Simulation summary

Calculations on a $\mathrm{F_{O}}$-$\mathrm{N_{O}}$ pair in zircon (ZrSiO$_{4}$) with HSE06 (remark: the host may rearrange around F_O–N_O(-2); shallow levels aren't counted) yield a lowest stable charge of -2 e. Calculations on the (001) surface of PrNi (Cmcm) (ending in PrNi over PrNi) with r2SCAN yield a surface energy of 1.11 J/m2. With r2SCAN+rVV10 with HSE06 band edges, we obtain for $\mathrm{Va_{Ga}}$ in cubic GaAl$_{3}$Sb$_{4}$ (#215) (optimal growth conditions for forming the defect) (remark: further charges may be stable) a formation energy with Fermi level at valence band top (charge +3) of 2.82 eV, a formation energy with Fermi level at valence band top (charge +2) of 3.00 eV, a formation energy with Fermi level at valence band top (charge +1) of 2.85 eV, a formation energy with Fermi level at valence band top (charge 0) of 2.83 eV, a formation energy with Fermi level at valence band top (charge -1) of 3.01 eV and a formation energy with Fermi level at valence band top (charge -2) of 3.58 eV. With r2SCAN+rVV10, we obtain for a random solid solution of Cd$_{x}$Pd$_{1-x}$Se (x = 0.938) (#186) a volume of 27.8 Å³/atom. Calculations on $\mathrm{Li_{i}}$ in monoclinic Ti(SeO$_{3}$)$_{2}$ (#14) with HSE06 (remark: further charges may be stable) yield a transition level above valence band (+1/0) of 3.42 eV and a transition level below conduction band (+1/0) of 0.61 eV. Calculations on the (110) surface of cubic PtSbSe (#198) (outermost layer Se, subsurface Pt$_{2}$SbSe) with r2SCAN yield an outer atoms move out from slab middle (Se) of -0.05 Å. Calculations on Cl on O's site in C10H8Dy2N4O14S (C2/c) (site 8f at 0.24 0.4 0.68, in equilibrium with the phases into which the crystal would decompose) with r2SCAN+rVV10 with HSE06 band edges (remark: further charges may be stable) yield a formation energy with Fermi level in mid gap of 1.56 eV. Calculations on the (-111) surface of NdCuW2O8 (P-1) (ending in O over O) with r2SCAN (remark: 4f levels left out) yield a tensile surface stress averaged over directions of 1.4 N/m. Calculations on a $\mathrm{As_{Si}}$-$\mathrm{S_{O}}$ pair in quartz (silicon(IV) oxide) (#154) with HSE06 (remark: shallow levels aren't counted) yield a highest stable charge of 1 e and a lowest stable charge of -1 e. Calculations on the (10-1) surface of Ag5BiO4 (P21/c) (ending in half a plane of Ag over O, O, Ag2Bi, Ag2O4, Ag2Bi, O, O, 4 Ag and O) with r2SCAN yield a filled surface states above valence top of 0.11 eV, an empty surface states below conduction bottom of 0.80 eV and a tensile surface stress averaged over directions of 1.2 N/m. Calculations on $\mathrm{N_{O}}$ in triclinic silver pyrotungstate (Ag$_{2}$W$_{2}$O$_{7}$) (#2) (Wyckoff position 2i (0.11, 0.14, 1.0)) with r2SCAN with HSE06 band edges yield a zero phonon line (electron capture at charge 0) of 1.88 eV, a relaxation energy (electron capture at charge 0) of 0.31 eV, a mean phonon energy (electron capture at charge 0) of 58 meV, a lower bound on the Huang Rhys factor (electron capture at charge 0) of 5.4, a classical barrier to nonradiative capture (electron capture at charge 0) of 1.96 eV and an emission peak if radiative (electron capture at charge 0) of 1.57 eV. With r2SCAN+rVV10, we obtain for the (001) surface of tetragonal MgCdSn$_{2}$As$_{4}$ (#82) (outermost layer a half layer of As, subsurface CdSn, from the bulk band edges) an electron affinity of 4.68 eV. Calculations on $\mathrm{Va_{Si}}$ in orthorhombic dibarium silicate (optimal growth conditions for forming the defect) with r2SCAN with HSE06 band edges (remark: further charges may be stable) yield a formation energy with Fermi level in mid gap of 1.97 eV. Calculations on the (131) surface of monoclinic CaY$_{5}$Se$_{6}$ (#12) (outermost layer CaY$_{5}$Se$_{6}$, subsurface CaY$_{5}$Se$_{6}$) with r2SCAN yield a surface energy of 0.52 J/m2. With HSE06, we obtain for a $\mathrm{P_{Si}}$-$\mathrm{H_{i}}$ pair in β-trisilicon tetranitride (remark: some electrons of P_Si–H_i(-4) may be the host's own; P_Si–H_i(-4) may not be converged) a transition level above valence band (-2/-4) of 5.33 eV and a transition level below conduction band (-2/-4) of 0.44 eV. With r2SCAN, we obtain for a single Co ↔ Fe site swap in cubic Co$_{2}$FeSi (#225) (charge: 0) an energy to exchange two nearby atoms of 0.66 eV. With r2SCAN, we obtain for the (10-10) surface of hexagonal Hf$_{9}$Mo$_{4}$Si (#194) (outermost layer a half layer of Hf, subsurface 2 Hf) a work function of 3.45 eV. Calculations on $\mathrm{Tb_{Mg}}$ in B1 magnesium selenide (optimal growth conditions for forming the defect) with r2SCAN with HSE06 band edges (remark: further charges may be stable) yield a formation energy with Fermi level at valence band top (charge +1) of -1.99 eV and a formation energy with Fermi level at valence band top (charge 0) of 0.65 eV. With HSE06, we obtain for a random alloy of Cu2Cd0.625Zn0.375GeS4 (Pmn21) a calculated band gap of 1.71 eV. Calculations on the (001) surface of YAu2 (I4/mmm) (ending in Au over Y) with r2SCAN yield a surface energy of 1.34 J/m2. With r2SCAN, we obtain for the (100) surface of monoclinic FeOSe (#14) (outermost layer Se, subsurface Fe) a tensile surface stress averaged over directions of 2.5 N/m. With r2SCAN+rVV10, we obtain for the (001) surface of orthorhombic monopotassium cyanamide (CHKN$_{2}$) (#19) (outermost layer H (out of CNH), subsurface N, KC, N, K, N, CN (out of CNH) and H) a surface energy of 0.36 J/m2. With r2SCAN, we obtain for neutral $\mathrm{Va_{Ge}}$ in skutterudite SrPt$_{4}$Ge$_{12}$ (germanium-rich environment) a formation energy of 1.44 eV. Calculations on a dilute Nb dopant in full-Heusler Co$_{2}$FeAl with r2SCAN (remark: it replaces Fe) yield a heat of solution at saturation of 0.52 eV, a change of volume of 8.0 Å³ per solute atom and a solute moment of -0.3 μB. Calculations on $\mathrm{S_{i}}$ in sulvanite-type copper tantalum sulfide with r2SCAN with HSE06 band edges yield a unpaired electrons (charge +1) of 1, a unpaired electrons (charge 0) of 0.00 and a unpaired electrons (charge -2) of 0.00. Calculations on the (10-2) surface plane of MoTbO4F (P21/c) (top layer O, then F and 2 O) with r2SCAN (remark: 4f levels left out) yield a filled surface states above valence top of 0.21 eV and a tensile surface stress averaged over directions of 1.3 N/m. With HSE06, we obtain for $\mathrm{S_{Ge}}$ in monoclinic SnGeS$_{3}$ (#14) a transition level above valence band (+2/0) of 0.64 eV, a transition level below conduction band (+2/0) of 1.52 eV, a transition level above valence band (0/-2) of 0.84 eV and a transition level below conduction band (0/-2) of 1.32 eV. With r2SCAN, we obtain for a dilute Cu dopant in Chevrel-phase Mo$_{3}$S$_{4}$ (remark: it replaces S) a heat of solution at saturation of 1.61 eV and a change of volume of 2.6 Å³ per solute atom. With r2SCAN, we obtain for $\mathrm{Ag_{i}}$ migration in corundum aluminum(III) oxide (1+ charge state) (remark: this method missed its lab check) a migration barrier (within the (0 0 1) plane) of 1.48 eV. Calculations on the (001) surface of tetragonal MgPd$_{3}$Al$_{2}$ (#123) (outermost layer a half layer of Mg, subsurface Pd) with r2SCAN yield a tensile surface stress averaged over directions of 0.9 N/m. Calculations on $\mathrm{Va_{N}}$ in monoclinic Y$_{3}$ONS$_{2}$ (#12) with DD-RSH-CAM (remark: further charges may be stable) yield a transition level above valence band (+3/+2) of 1.58 eV, a transition level below conduction band (+3/+2) of 2.22 eV, a transition level above valence band (+2/+1) of 2.40 eV and a transition level below conduction band (+2/+1) of 1.41 eV. Calculations on F on O's site in anatase TiO2 (I41/amd) with r2SCAN with HSE06 band edges yield a transition level below conduction band (+1/0) of 0.00 eV.